We ran r²SCAN with semicore states on an O atom (bonded to 1 In and 3 Zn at 1.97 to 2.12 Å) in amorphous InGaZnO4 of low density (4.75 g/cm³) (defect-free, quenched sample 2) (remark: such values missed their lab check; a learned potential made the glass) and found that its ¹⁷O quadrupole coupling C_Q (eQV_zz/h) is -2.26 MHz.
We ran LAK on r²SCAN geometries on an O atom (bonded to 3 In and 1 Zn at 2.06 to 2.20 Å) in amorphous mixed oxide of indium, gallium and zinc in the atomic proportions 4:2:3 (defect-free, melt-quenched sample 5) (remark: such values missed their lab check; a learned potential made the glass) and found that its ¹⁷O quadrupole coupling C_Q (eQV_zz/h) is -0.97 MHz.
When an O atom (bonded to 4 Zn at 1.89 to 2.10 Å) in amorphous mixed oxide of indium, gallium and zinc in the atomic proportions 1:1:2 (defect-free, melt-quenched sample 6) is calculated with LAK on r²SCAN geometries (remark: such values missed their lab check; a learned potential made the glass), the ¹⁷O quadrupole coupling C_Q (eQV_zz/h) is -2.05 MHz.
We ran r²SCAN on an O atom (bonded to 2 Ga and 1 Zn at 1.86 to 1.95 Å) in amorphous ternary oxide containing gallium and zinc in a mole ratio of 5 to 1 (defect-free, melt-quenched sample 1) (remark: such values missed their lab check; a learned potential made the glass) and found that its ¹⁷O quadrupole coupling C_Q (eQV_zz/h) is 4.41 MHz and its asymmetry ηQ of the quadrupole coupling tensor is 0.59.
When an O atom (bonded to 2 In, 1 Ga and 1 Zn at 1.84 to 2.34 Å) in amorphous mixed oxide of indium, gallium and zinc in the atomic proportions 2:1:1 (defect-free, melt-quenched sample 1) is calculated with LAK on r²SCAN geometries (remark: such values missed their lab check; a learned potential made the glass), the ¹⁷O quadrupole coupling C_Q (eQV_zz/h) is 2.67 MHz.
When an O atom (bonded to 4 In at 2.18 to 2.28 Å) in In₂O₃ in the amorphous state (defect-free, melt-quenched sample 2) is calculated with r²SCAN with semicore states (remark: such values missed their lab check; a learned potential made the glass), the ¹⁷O quadrupole coupling C_Q (eQV_zz/h) is 0.99 MHz.
When an O atom (bonded to 3 Ga; 2.12 Å from the defect) at an O vacancy (charge +2; the missing O was bonded to 1 In and 2 Ga; nearest metals In at 1.9 Å, Ga at 2.0 Å, Ga at 2.1 Å, In at 3.3 Å and In at 3.4 Å) in amorphous ternary oxide containing indium and gallium in a mole ratio of 1 to 2 is calculated with r²SCAN (remark: such values missed their lab check; a learned potential made the glass; includes a lasting rearrangement of the glass; the sign means little, as η is near 1), the ¹⁷O quadrupole coupling C_Q (eQV_zz/h) is 4.10 MHz and the asymmetry ηQ of the quadrupole coupling tensor is 0.96.
When an O atom (bonded to 2 Ga and 1 Zn; 3.35 Å from the defect) at interstitial H (charge -1; as a hydroxyl; nearest metals Ga at 2.3 Å, Zn at 2.3 Å, In at 2.6 Å, Ga at 2.8 Å and Ga at 3.0 Å) in amorphous In-Ga-Zn oxide (In:Ga:Zn = 1:2:1) is calculated with LAK on r²SCAN geometries (remark: such values missed their lab check; a learned potential made the glass; it may ionize in a larger cell; metals trap two of the electrons, and in HSE06 such forms are almost never as stable as charge +1), the ¹⁷O quadrupole coupling C_Q (eQV_zz/h) is 3.97 MHz.
When an O atom (bonded to 2 Ga and 1 Zn at 1.87 to 2.04 Å) in amorphous mixed oxide of indium, gallium and zinc in the atomic proportions 1:3:2 (defect-free, melt-quenched sample 2) is calculated with r²SCAN (remark: such values missed their lab check; a learned potential made the glass), the ¹⁷O quadrupole coupling C_Q (eQV_zz/h) is 5.44 MHz and the asymmetry ηQ of the quadrupole coupling tensor is 0.11.
We ran LAK on r²SCAN geometries on an O atom (bonded to 1 In, 1 Ga and 2 Zn at 1.86 to 2.21 Å) in amorphous mixed oxide of indium, gallium and zinc in the atomic proportions 3:1:2 (defect-free, melt-quenched sample 2) (remark: such values missed their lab check; a learned potential made the glass) and found that its ¹⁷O quadrupole coupling C_Q (eQV_zz/h) is -3.03 MHz.
We ran r²SCAN on an O atom (bonded to 2 In and 2 Zn; 2.65 Å from the defect) at an O vacancy holding one H (charge -1; as H on metal; the missing O was bonded to 1 In, 1 Ga and 2 Zn; nearest metals In at 1.9 Å, Ga at 1.9 Å, Zn at 2.4 Å, Zn at 2.4 Å and Zn at 3.4 Å) in amorphous mixed oxide of indium, gallium and zinc in the atomic proportions 2:1:3 (remark: such values missed their lab check; a learned potential made the glass; it may ionize in a larger cell; metals trap two of the electrons, and in HSE06 such forms are almost never as stable as charge +1) and found that its ¹⁷O quadrupole coupling C_Q (eQV_zz/h) is 2.51 MHz and its asymmetry ηQ of the quadrupole coupling tensor is 0.40.
When an O atom (bonded to 3 In and 1 Zn; 3.29 Å from the defect) at an O vacancy (charge +2; the missing O was bonded to 2 In and 1 Zn; nearest metals In at 1.9 Å, Zn at 2.0 Å, In at 2.2 Å, In at 3.0 Å and In at 3.2 Å) in amorphous ternary oxide containing indium and zinc in a mole ratio of 5 to 1 is calculated with r²SCAN (remark: such values missed their lab check; a learned potential made the glass; the structure isn't a minimum in HSE06), the ¹⁷O quadrupole coupling C_Q (eQV_zz/h) is 2.46 MHz and the asymmetry ηQ of the quadrupole coupling tensor is 0.53.
We ran HSE06 on r²SCAN geometries on an O atom (bonded to 1 In and 3 Zn; 3.73 Å from the defect) at interstitial H (charge -1; as a hydroxyl; nearest metals Zn at 2.3 Å, Zn at 2.5 Å, In at 2.7 Å, In at 2.9 Å and In at 2.9 Å) in amorphous ternary oxide containing indium and zinc in a mole ratio of 2 to 1 (remark: such values missed their lab check; a learned potential made the glass; it may ionize in a larger cell; metals trap two of the electrons, and in HSE06 such forms are almost never as stable as charge +1; includes a lasting rearrangement of the glass) and found that its ¹⁷O quadrupole coupling C_Q (eQV_zz/h) is -1.42 MHz.
We ran r²SCAN with semicore states on an O atom (bonded to 3 Ga at 1.80 to 1.98 Å) in amorphous ternary oxide containing indium and gallium in a mole ratio of 1 to 5 (defect-free, melt-quenched sample 2) (remark: such values missed their lab check; a learned potential made the glass) and found that its ¹⁷O quadrupole coupling C_Q (eQV_zz/h) is 4.68 MHz.
We ran r²SCAN on an O atom (neighbours In at 2.12 Å (which has 5 O), In at 2.16 Å (5 O), In at 2.27 Å (5 O), In at 2.34 Å (4 O); 3.14 Å from the defect) at an O vacancy holding one H (charge -1; as H on metal; the missing O was bonded to 4 In; nearest metals Ga at 1.6 Å, In at 2.2 Å, In at 2.3 Å, In at 2.6 Å and In at 3.7 Å) in amorphous In-Ga oxide (In:Ga = 3:1) (remark: such values missed their lab check; a learned potential made the glass; it may ionize in a larger cell; metals trap two of the electrons, and in HSE06 such forms are almost never as stable as charge +1) and found that its ¹⁷O quadrupole coupling C_Q (eQV_zz/h) is -2.27 MHz and its asymmetry ηQ of the quadrupole coupling tensor is 0.67.
We ran r²SCAN on an O atom (of a hydroxyl; neighbours Zn at 2.01 Å (which has 4 O), Zn at 2.02 Å (4 O), Zn at 2.17 Å (4 O); H at 0.974 Å; 0.97 Å from the defect) at an O vacancy holding two H (charge +2; as one H on metal and a hydroxyl; the missing O was bonded to 1 Ga and 2 Zn; nearest metals Ga at 1.8 Å, Zn at 1.9 Å, Zn at 2.9 Å, Ga at 3.3 Å and Zn at 3.4 Å) in amorphous mixed oxide of indium, gallium and zinc in the atomic proportions 1:1:4 (remark: such values missed their lab check; a learned potential made the glass) and found that its ¹⁷O quadrupole coupling C_Q (eQV_zz/h) is -5.51 MHz and its asymmetry ηQ of the quadrupole coupling tensor is 0.24.
We ran LAK on r²SCAN geometries on an O atom (bonded to 3 Ga at 1.85 to 1.89 Å) in Ga₂O₃ in the amorphous state (defect-free, melt-quenched sample 2) (remark: such values missed their lab check; a learned potential made the glass) and found that its ¹⁷O quadrupole coupling C_Q (eQV_zz/h) is 4.95 MHz.
When an O atom (bonded to 4 Zn; 3.84 Å from the defect) at interstitial H (charge -1; as H on metal; nearest metals Zn at 1.6 Å, Zn at 1.9 Å, Zn at 2.4 Å, Zn at 2.4 Å and Zn at 2.9 Å) in amorphous ternary oxide containing indium and zinc in a mole ratio of 1 to 5 is calculated with LAK on r²SCAN geometries (remark: such values missed their lab check; a learned potential made the glass; usually not the lowest form at this charge; the sign means little, as η is near 1), the ¹⁷O quadrupole coupling C_Q (eQV_zz/h) is 2.04 MHz.
We ran HSE06 on r²SCAN geometries on an O atom (bonded to 1 In and 2 Ga; 3.06 Å from the defect) at an O vacancy holding two H (charge +2; as one H on metal and a hydroxyl; the missing O was bonded to 2 In, 1 Ga and 1 Zn; nearest metals Ga at 1.9 Å, Zn at 2.4 Å, In at 2.7 Å, In at 3.0 Å and In at 3.7 Å) in amorphous In-Ga-Zn oxide (In:Ga:Zn = 3:2:1) (remark: such values missed their lab check; a learned potential made the glass; the sign means little, as η is near 1) and found that its ¹⁷O quadrupole coupling C_Q (eQV_zz/h) is 5.00 MHz.
We ran HSE06 on r²SCAN geometries on an O atom (bonded to 2 In and 2 Zn; 2.70 Å from the defect) at an O vacancy holding two H (charge 0; as two H on metals; the missing O was bonded to 2 In and 2 Zn; nearest metals Zn at 1.9 Å, In at 2.1 Å, In at 2.2 Å, Zn at 3.0 Å and Zn at 3.3 Å) in amorphous ternary oxide containing indium and zinc in a mole ratio of 1 to 2 (remark: such values missed their lab check; a learned potential made the glass) and found that its ¹⁷O quadrupole coupling C_Q (eQV_zz/h) is 2.67 MHz.
We ran LAK on r²SCAN geometries on an O atom (bonded to 1 In, 1 Ga and 2 Zn; 3.80 Å from the defect) at an O vacancy holding one H (charge -1; as H on metal; the missing O was bonded to 1 Ga and 2 Zn; nearest metals Ga at 1.5 Å, Zn at 1.7 Å, Zn at 1.8 Å, Zn at 2.7 Å and Ga at 3.3 Å) in amorphous mixed oxide of indium, gallium and zinc in the atomic proportions 1:3:6 (remark: such values missed their lab check; a learned potential made the glass; metals trap two of the electrons, and in HSE06 such forms are almost never as stable as charge +1; the sign means little, as η is near 1) and found that its ¹⁷O quadrupole coupling C_Q (eQV_zz/h) is 2.65 MHz.
We ran r²SCAN on an O atom (bonded to 2 In and 1 Zn at 1.96 to 2.23 Å) in amorphous In-Ga-Zn oxide (In:Ga:Zn = 3:1:1) (defect-free, quenched sample 3) (remark: such values missed their lab check; a learned potential made the glass; the sign means little, as η is near 1) and found that its ¹⁷O quadrupole coupling C_Q (eQV_zz/h) is 5.00 MHz and its asymmetry ηQ of the quadrupole coupling tensor is 1.
We ran r²SCAN on an O atom (bonded to 1 In, 1 Ga and 1 Zn at 1.87 to 2.02 Å) in amorphous mixed oxide of indium, gallium and zinc in the atomic proportions 2:2:1 (defect-free, melt-quenched sample 4) (remark: such values missed their lab check; a learned potential made the glass) and found that its ¹⁷O quadrupole coupling C_Q (eQV_zz/h) is 5.43 MHz and its asymmetry ηQ of the quadrupole coupling tensor is 0.37.
We ran LAK on r²SCAN geometries on an O atom (bonded to 3 Zn; 3.92 Å from the defect) at interstitial H (charge -1; as a hydroxyl; nearest metals Zn at 2.3 Å, Zn at 2.4 Å, In at 2.5 Å, In at 2.7 Å and In at 3.3 Å) in amorphous mixed oxide of indium, gallium and zinc in the atomic proportions 2:1:2 (remark: such values missed their lab check; a learned potential made the glass; metals trap two of the electrons, and in HSE06 such forms are almost never as stable as charge +1; includes a lasting rearrangement of the glass) and found that its ¹⁷O quadrupole coupling C_Q (eQV_zz/h) is 3.62 MHz.
When an O atom (bonded to 1 In, 1 Ga and 2 Zn; 2.75 Å from the defect) at interstitial H (charge +1; as a hydroxyl; nearest metals In at 2.3 Å, In at 2.5 Å, In at 2.6 Å, Ga at 2.6 Å and In at 3.2 Å) in amorphous mixed oxide of indium, gallium and zinc in the atomic proportions 5:1:3 is calculated with r²SCAN (remark: such values missed their lab check; a learned potential made the glass), the ¹⁷O quadrupole coupling C_Q (eQV_zz/h) is 2.56 MHz and the asymmetry ηQ of the quadrupole coupling tensor is 0.85.
When an O atom (bonded to 2 In and 2 Zn at 1.97 to 2.25 Å) in amorphous mixed oxide of indium, gallium and zinc in the atomic proportions 5:1:6 (defect-free, melt-quenched sample 1) is calculated with HSE06 on r²SCAN geometries (remark: such values missed their lab check; a learned potential made the glass), the ¹⁷O quadrupole coupling C_Q (eQV_zz/h) is -2.30 MHz.
When an O atom (bonded to 1 Ga and 3 Zn; 3.08 Å from the defect) at an O vacancy holding one H (charge +1; as H on metal; the missing O was bonded to 4 Zn; nearest metals Zn at 1.7 Å, Zn at 2.1 Å, Zn at 2.8 Å, Zn at 3.2 Å and Zn at 3.6 Å) in amorphous ternary oxide containing gallium and zinc in a mole ratio of 1 to 5 is calculated with LAK on r²SCAN geometries (remark: such values missed their lab check; a learned potential made the glass; includes a lasting rearrangement of the glass), the ¹⁷O quadrupole coupling C_Q (eQV_zz/h) is 3.09 MHz.